Computed values

the (0001) HfN4SrZr2 surface in #160 was studied in r²SCAN, where its specific surface energy equals 1.09 J/m^2. Within r2SCAN+rVV10, the (100) As4Ga2MgSi surface in #82 is found to have a specific surface energy of 0.94 J/m^2. the (40-1) Ga2Hf5O16Sc2 surface in #12 was studied in r²SCAN, where its specific surface energy equals 1.17 J/m^2. Within r2SCAN+rVV10, the (010) AlS4V surface in #23 is found to have a specific surface energy of 0.15 J/m^2. the (110) CCa4OPb2Sc2 surface in #123 was studied in r²SCAN, where its specific surface energy equals 1.07 J/m^2. the (112) H4LiPd3 surface in #139 was studied in r²SCAN, where its specific surface energy equals 0.59 J/m^2. The (110) surface of BaRu2O8 in C2/m was studied in r²SCAN, where its specific surface energy equals 0.08 J/m^2. Within r2SCAN+rVV10, the (110) surface of Cs2Si2Te2Se3 in P213 (remark: perhaps lowered by a distortion) is found to have a specific surface energy of 0.25 J/m^2. the (010) wurtzite-kesterite copper zinc silicon sulfide surface was studied in r²SCAN, where its specific surface energy equals 0.37 J/m^2. the (10-1) AsLiNiO4 surface in #13 was studied in r2SCAN+U, where its specific surface energy equals 0.62 J/m^2. the (211) O8TiZr3 surface in #14 was studied in r2SCAN+rVV10, where its specific surface energy equals 1.32 J/m^2. Within r²SCAN, the (101) copper aluminum disulfide surface in #112 is found to have a specific surface energy of 0.75 J/m^2.